First-principles data

| Formula | Space group | Method | Result |
|---|---|---|---|
| BaNiSi2 | Pmmn | r2SCAN meta-GGA | avg. Bader charge (Ba) 1.13 e; avg. Bader charge (Ni) -0.72 e; avg. Bader charge (Si) -0.21 e |
| Al5W2 | P4/mbm, No. 127 | r2SCAN meta-GGA | avg. Bader charge (W) -2.18 e; avg. Bader charge (Al) 0.87 e |
| Cu2PbO2 | C2/c, No. 15 | r2SCAN meta-GGA | avg. Bader charge (Pb) 1.25 e; avg. Bader charge (Cu) 0.56 e; avg. Bader charge (O) -1.19 e |
| Ga6FeLa2 | Fm-3m, No. 225 | r2SCAN meta-GGA | avg. Bader charge (La) 1.36 e; avg. Bader charge (Fe) 0.08 e; avg. Bader charge (Ga) -0.47 e |
| CoPuC2 | Amm2, No. 38 | r2SCAN meta-GGA | avg. Bader charge (Pu) 1.64 e; avg. Bader charge (Co) 0.23 e; avg. Bader charge (C) -0.93 e |
| CH6N6O5 | P-1, No. 2 | r2SCAN+rVV10 | avg. Bader charge (C) 1.74 e; avg. Bader charge (H) 0.52 e; avg. Bader charge (O) -0.56 e; avg. Bader charge (N) -0.35 e |
| Sr2Bi2O5 | Pnma | r2SCAN meta-GGA | avg. Bader charge (Sr) 1.63 e; avg. Bader charge (Bi) 1.65 e; avg. Bader charge (O) -1.31 e |
| Zn5Pd6Fe | C2/m, No. 12 | r2SCAN meta-GGA | avg. Bader charge (Fe) 0.70 e; avg. Bader charge (Pd) -0.50 e; avg. Bader charge (Zn) 0.46 e |
| Pt3Pd3Cr2 | Pmmm, No. 47 | r2SCAN meta-GGA | avg. Bader charge (Cr) 1.12 e; avg. Bader charge (Pd) -0.20 e; avg. Bader charge (Pt) -0.55 e |
| Zn3CaCs2F12 | R-3m, No. 166 | r2SCAN meta-GGA | avg. Bader charge (Cs) 0.95 e; avg. Bader charge (Ca) 1.69 e; avg. Bader charge (Zn) 1.69 e; avg. Bader charge (F) -0.72 e |
| GaIr2BaB | I4mm, No. 107 | r2SCAN meta-GGA | avg. Bader charge (Ba) 1.30 e; avg. Bader charge (Ir) -0.71 e; avg. Bader charge (Ga) 0.11 e; avg. Bader charge (B) 0.01 e |
| Ca2FeN2 | C2/m | r2SCAN meta-GGA | avg. Bader charge (Ca) 1.42 e; avg. Bader charge (Fe) 0.63 e; avg. Bader charge (N) -1.73 e |
| RhMgCuF6 | P42nm, No. 102 | r2SCAN meta-GGA | avg. Bader charge (Cu) 1.05 e; avg. Bader charge (Mg) 1.80 e; avg. Bader charge (Rh) 1.56 e; avg. Bader charge (F) -0.73 e |
| NpY3Cs4Te8 | R-3m, No. 166 | r2SCAN+rVV10 | avg. Bader charge (Cs) 0.75 e; avg. Bader charge (Y) 1.89 e; avg. Bader charge (Np) 1.68 e; avg. Bader charge (Te) -1.30 e |
| NiNb2Se6 | C2/m, No. 12 | r2SCAN+rVV10 | avg. Bader charge (Ni) 0.34 e; avg. Bader charge (Nb) 1.67 e; avg. Bader charge (Se) -0.61 e |
| RuYSi | Pnma, No. 62 | r2SCAN meta-GGA | avg. Bader charge (Y) 1.63 e; avg. Bader charge (Ru) -1.27 e; avg. Bader charge (Si) -0.35 e |